Simulation summary

protonolysis reaction Nb(CH₃)₃Cl₂(g) + CH₃OH(g) → Nb(CH₃O)(CH₃)₂Cl₂(g) + CH₄(g) | ωB97X-D3(BJ) | Nb-C distance (reacting bond in the first reactant): 2.13 Å | Nb-C Mayer bond order (reacting bond in the first reactant): 1.13 | Hirshfeld charge on the Nb in the first reactant: 0.79 e | H-O distance (reacting bond in the second reactant): 0.96 Å | H-O Mayer bond order (reacting bond in the second reactant): 0.98
adsorbate-free Co(0001), C atom (in C2H5; bonded to 3 H and C, and to Co of the surface) of the adsorbed product of the step ZnEt* → Zn* + Et* (earlier: ZnEt2 dissociates at its bond to Et), coverage 1.19 per nm² | r2SCAN on r2SCAN+rVV10 geometries (remark: the product may have lower forms) | Bader charge of C (ground state): -0.04 e | Bader charge of C (with the core hole, counting its charge): -1.10 e | adsorbate's gain of Bader electrons with the core hole (which overstates the charge transfer): 0.61
α-cristobalite SiO₂(101) with a single-silanol density of 4.9 nm⁻², reaction O-Si(NCO)3* + NH3 → O-Si(NCO)2(NH2)* + HNCO (co-reactant's ligand exchange; following O-H* + Si(NCO)4 → O-Si(NCO)3* + HNCO; the grafted Si is bonded to one O of the surface), 1.63 nm² cell | transition-state theory on r2SCAN+rVV10 (remark: this method missed its lab check on barriers; other bonds change too; the reference surface relaxed to a lower form) | log10 of the rate of crossing the barrier in s⁻¹ (from the gas at 1 Torr, per free site, 100 °C): -3.0 | log10 of the rate of crossing the barrier in s⁻¹ (from the gas at 1 Torr, per free site, 200 °C): -2.0 | log10 of the rate of crossing the barrier in s⁻¹ (from the gas at 1 Torr, per free site, 300 °C): -1.3 | log10 of the rate of crossing the barrier in s⁻¹ (from the gas at 1 Torr, per free site, 400 °C): -0.8 | log10 of the rate constant of crossing the barrier in s⁻¹ (from the adsorbed state, 100 °C): 0.1 | log10 of the rate constant of crossing the barrier in s⁻¹ (from the adsorbed state, 200 °C): 2.9
C substituting for Si at the tetragonal WSi₂(110)/Ta-terminated WC-type TaN(0001) coincidence interface, one solute atom per 0.71 nm², matched at 4:9 surface cells, rotated by 0.2°, TaN strained by 3.1% and 2.3% | RPBE (remark: the same calculation in r2SCAN missed its lab check; an idealized interface, with no sites tried inside the TaN; the conductor would break within itself first) | Rice-Wang change in the work of separation per solute atom (negative if embrittling) (solute on the WSi2 fracture surface): 0.62 eV
amorphous Ga-Zn oxide (Ga:Zn = 1:1), Zn atom (neighbours O at 1.92, 2.02 and 2.19 Å; nearest metal Zn at 2.78 Å; 2.73 Å from the defect) with the most spin in its sphere at an O vacancy holding one H (charge 0; as H on metal; the missing O was bonded to 1 Ga and 3 Zn; nearest metals Zn at 1.7 Å, Zn at 2.0 Å, Ga at 2.2 Å, Zn at 2.7 Å and Zn at 3.0 Å) | r²SCAN (remark: a learned potential made the glass; it may ionize in a larger cell; this form is never the stable one in HSE06) | net s spin on the atom (in its PAW sphere): 0.082 electrons | net p spin on the atom (in its PAW sphere): 0.050 electrons | net d spin on the atom (in its PAW sphere): 0.005 electrons
aqueous complexation reaction [Ge(OH)₆]²⁻ + C₂H₄O₃ = [Ge(C₂H₂O₃)(OH)₄]²⁻ + 2 H₂O, ligand, in any protonation state: glycolate | r2SCAN-D4/SMD//B3LYP-D4 with 12 explicit outer waters (remark: not checked against measurements, and ωB97M-V/SMD's mean absolute error on binding constants is 2.5 log units) | log10 of the equilibrium constant at 25 °C: 9.9
Cu-for-Ni substitution at the (111) twin interface in MnP-type NiSi, one solute atom per 1.14 nm² | PBEsol (remark: not checked against measurements; the cut leaves faces that lie above the crystal's plain ones) | Rice-Wang change in the work of separation per solute atom (negative if embrittling) (solute at its most stable site on either fracture surface): -0.47 eV
In-As bond breaking by OH⁻(aq) in InAs modeled as an In(OH)₂(H₂O)-AsH₂ cluster, 2 further explicit waters, etchant at 1 mol/L, hydrolysis | ωB97M-V/SMD//B3LYP-D4 (remark: this method missed its lab check; the metal has fewer neighbors than in many solids, so may react far more easily than its film; the metal may hold too few waters; ωB97M-V's barriers on metals are below measured ones) | gas-phase electronic part of the Gibbs energy barrier at 25 °C: 110.7 kJ/mol | continuum solvation part of the Gibbs energy barrier at 25 °C: 16.0 kJ/mol | zero-point part of the Gibbs energy barrier at 25 °C: -16.0 kJ/mol | thermal enthalpy part of the Gibbs energy barrier at 25 °C: -0.7 kJ/mol | entropic (-TΔS) part of the Gibbs energy barrier at 25 °C: 1.7 kJ/mol
overall reaction WCl₆(g) + 7 SiHCl₃(g) = WSi₂(s) + 5 SiCl₄(g) + 7 HCl(g) | CCSD(T) with measured sublimation enthalpies and rev-vdW-DF2's formation energy of the solid | reaction enthalpy at 298 K: -0.64 eV
first transition state in the aqueous cleavage of the Ge-O bond of Ge(OH)3-OSiH3 (a cluster model of SiGe's oxide) by HF, 4 further explicit waters, etchant at 1 mol/L, associative path; at this point: Ge-F forms | B3LYP-D4/C-PCM | Ge-O distance (bond to the leaving group): 1.772 Å | magnitude of the imaginary frequency: 76 cm-1 | Ge-F distance (forming bond): 2.616 Å | angle between the forming bond and the bond to the leaving group: 173 degrees
reactant complex of the gas-phase insertion SiH(N(CH3)2)3 + SiCl2 → CH3N(CH3)Si(N(CH3)2)(SiHCl2)N(CH3)CH3, singlet | ωB97M-V//ωB97X-D3(BJ) (remark: not checked against measurements) | enthalpy at 298 K relative to the separated reactants: -84.9 kJ/mol
the reaction CCHCHCHCC* → CCCHCHCC* + H* on Si/Ti-terminated C54-TiSi2(131) (axes a < b < c) | r2SCAN+rVV10//rev-vdW-DF2 (remark: not checked against measurements) | reaction energy (each species adsorbed separately): 0.43 eV
amorphous GaZnO_x (Ga/Zn = 2/1), O atom (neighbours Ga at 1.79 Å (which has 4 O), Ga at 1.95 Å (4 O), Zn at 1.99 Å (4 O); 2.53 Å from the defect) at an O vacancy holding one H (charge -1; as H on metal; the missing O was bonded to 3 Ga; nearest metals Ga at 1.5 Å, Ga at 2.0 Å, Zn at 2.7 Å, Ga at 2.8 Å and Zn at 3.4 Å) | LAK ΔSCF on r2SCAN geometries (remark: not checked against measurements; a learned potential made the glass; metals trap two of the electrons; without the cell's charged background, about 0.2 eV higher per unit of positive charge) | core-level O 1s binding-energy shift (relative to its element's mean in the defect-free film): -0.74 eV
S-site-doped 2H-MoS₂ (P63/mmc) with an atomic ratio P/(S + P) of 1.56% (5.8×10²⁰ cm⁻³), bulk layered crystal, periodic array of neutral dopants, at the undoped r2SCAN+rVV10 lattice | r2SCAN on r2SCAN+rVV10 geometries (remark: not checked against measurements) | change from spin-orbit coupling in the Fermi level's depth in the band (undoped host with as many holes in rigid bands): 0.000 eV
the reaction Ru(hfac)2(CO)2* → Ru(hfac)(CO)2* + hfac* on Ru(0001) precovered with 3.8 CO per nm², 1.59 nm² cell, hfac: hexafluoroacetylacetonate | rev-vdW-DF2 (remark: a lower path may have been missed; DFT didn't follow the whole path; an earlier saddle may be higher) | Ru-O distance in the transition state (breaking bond): 3.04 Å | magnitude of the transition state's imaginary frequency (rigid slab): 29 cm-1 | net Bader charge on the adsorbate in the transition state: -1.76 e | zero-point correction to the forward barrier: -0.06 eV
AlH(CH₃) adsorbed on (110)-oriented, Al/Ir-terminated IrAl after prior adsorption of 7.8 Cl atoms per nm², 1.02 nm² cell | r2SCAN+rVV10//rev-vdW-DF2 (remark: the same calculation in rev-vdW-DF2 missed its lab check on clean surfaces; the layer rearranges into a higher form than its reference, and a lower one may exist) | formation energy (against Al(s) and CH4(g)): -1.87 eV